Simulation summary

formula & space group & functional & result \\
\hline
monoclinic Ir7Hf3Si4 & C2/m & DFT-r2SCAN & occupation n_5d per Hf atom 3.0; band center ε_5d − EF of occupied Hf states -3.34 eV; occupation n_5d per Ir atom 8.0; band center ε_5d − EF of occupied Ir states -3.72 eV; occupation n_3p per Si atom 2.9; band center ε_3p − EF of occupied Si states -4.97 eV \\
monoclinic CeI2Br & P21/m & r2SCAN+U & Ce–Br nearest-neighbor distance 3.06 Å; Ce–I nearest-neighbor distance 3.27 Å \\